## rubidium magnesium trichloride (RbMgCl3) (Pm-3m), -1% isotropic strain within the (110) plane
AK13 results
average electronic part of the relative permittivity: 2.398
polarization-averaged long-wavelength refractive index: 1.549

## Sr2ZnO2Br2 (C2/m)
r²SCAN results
average electronic part of the relative permittivity: 3.500
polarization-averaged long-wavelength refractive index: 1.871

## CsRbCa2AsSb (P4mm)
LDA results
average electronic part of the relative permittivity: 6.410
polarization-averaged long-wavelength refractive index: 2.532
birefringence Δn (n_e − n_o): -0.104
lowest Γ-point phonon frequency excluding acoustic modes (imaginary reported as negative): 43.36 cm⁻¹

## Au2TlBiCl6 (R-3)
PBEsol results
average electronic part of the relative permittivity: 4.652
polarization-averaged long-wavelength refractive index: 2.157

## Cs2RbRhF6 (R-3)
r²SCAN results
remark: doubtful
average electronic part of the relative permittivity: 2.410
polarization-averaged long-wavelength refractive index: 1.552

## CaMgC4 (Cmmm)
LDA results
average electronic part of the relative permittivity: 3.919
polarization-averaged long-wavelength refractive index: 1.980

## HP-bismuth sesquioxide (P31c)
AK13 results
average electronic part of the relative permittivity: 5.942
polarization-averaged long-wavelength refractive index: 2.438
birefringence Δn (n_e − n_o): 0.033
measured: Bi2O3 (cubic): refractive index = 2.42 (at 589 nm)

## LaY2C3O9F3 (Amm2)
r²SCAN results
average electronic part of the relative permittivity: 3.086
polarization-averaged long-wavelength refractive index: 1.757

## Cs2SeS2 (Cmc2_1)
r²SCAN results
average electronic part of the relative permittivity: 3.844
polarization-averaged long-wavelength refractive index: 1.961

## HgHfF6 (R-3)
PBEsol results
average electronic part of the relative permittivity: 2.399
polarization-averaged long-wavelength refractive index: 1.549
birefringence Δn (n_e − n_o): 0.011

## Cu2TaNbO6 (C2/m)
PBEsol results
average electronic part of the relative permittivity: 5.966
polarization-averaged long-wavelength refractive index: 2.442

## LiRhS2 (P-3m1)
PBEsol results
remark: doubtful
average electronic part of the relative permittivity: 14.65
polarization-averaged long-wavelength refractive index: 3.827

## BeCa2O3 (Imm2)
LDA results
average electronic part of the relative permittivity: 4.040
polarization-averaged long-wavelength refractive index: 2.010

## LaBr2Cl (Cmcm)
PBEsol results
average electronic part of the relative permittivity: 4.020
polarization-averaged long-wavelength refractive index: 2.005

## KIrS2 (R3m)
PBEsol results
remark: doubtful
average electronic part of the relative permittivity: 8.951
polarization-averaged long-wavelength refractive index: 2.992

## double perovskite Ba2ScNbO6 (Fm-3m)
r²SCAN results
average electronic part of the relative permittivity: 4.757
polarization-averaged long-wavelength refractive index: 2.181
birefringence Δn (n_e − n_o): 0.000

## Ca2TaNbO7 (Cm)
PBEsol results
average electronic part of the relative permittivity: 3.526
polarization-averaged long-wavelength refractive index: 1.878

## ordered Ca2MgTe2.5S0.5 (C2/m)
r²SCAN+D3(BJ)-ATM results
average electronic part of the relative permittivity: 6.109
polarization-averaged long-wavelength refractive index: 2.472

## GeSe2O6 (P21/c)
SG4 results
average electronic part of the relative permittivity: 3.516
polarization-averaged long-wavelength refractive index: 1.875

## ordered K0.5Rb1.5BrClF2 (Amm2)
r²SCAN+D3(BJ)-ATM results
average electronic part of the relative permittivity: 2.574
polarization-averaged long-wavelength refractive index: 1.604

## KZrF5 (Immm)
SG4 results
average electronic part of the relative permittivity: 1.920
polarization-averaged long-wavelength refractive index: 1.386

## LiZnAs (P63/mmc)
PBEsol results
remark: doubtful
average electronic part of the relative permittivity: 16.07
polarization-averaged long-wavelength refractive index: 4.009

## Ba2SbAsO7 (Imma)
EV93 results
average electronic part of the relative permittivity: 4.306
polarization-averaged long-wavelength refractive index: 2.075

## LiSc2BiO6 (R3)
PBEsol results
average electronic part of the relative permittivity: 5.112
polarization-averaged long-wavelength refractive index: 2.261
birefringence Δn (n_e − n_o): -0.078

## Tl2ZrCl4I2 (C2/m)
PBEsol results
average electronic part of the relative permittivity: 4.868
polarization-averaged long-wavelength refractive index: 2.206

## NaRhS2 (P-3m1), -1% [11-20] uniaxial strain
PBEsol results
remark: doubtful
average electronic part of the relative permittivity: 11.48
polarization-averaged long-wavelength refractive index: 3.388

## Be2C3 (Pnnm), under uniaxial strain of +3.6% in the [010] direction, other dimensions fixed
AK13 results
average electronic part of the relative permittivity: 6.692
polarization-averaged long-wavelength refractive index: 2.587

## FrKTiCl6 (F-43m)
EV93 results
average electronic part of the relative permittivity: 3.006
polarization-averaged long-wavelength refractive index: 1.734
birefringence Δn (n_e − n_o): 0.000

## CsVOBr3Cl (P1)
r²SCAN results
remark: doubtful
average electronic part of the relative permittivity: 3.513
polarization-averaged long-wavelength refractive index: 1.874

## MgHgZnSe3 (Cm)
PBEsol results
remark: doubtful
average electronic part of the relative permittivity: 7.775
orientation-averaged phonon thermal conductivity at 300 K: 2.117 W m-1 K-1
average lattice thermal conductivity of the isotopically pure crystal at 300 K: 2.139 W m-1 K-1
polarization-averaged long-wavelength refractive index: 2.788

## NaBa2TaO5 (Immm)
HLE16 results
average electronic part of the relative permittivity: 3.586
polarization-averaged long-wavelength refractive index: 1.894

## AcCuOTe (P4/nmm), +2% isotropic strain within the (001) plane
PBEsol results
remark: doubtful
average electronic part of the relative permittivity: 8.736
polarization-averaged long-wavelength refractive index: 2.956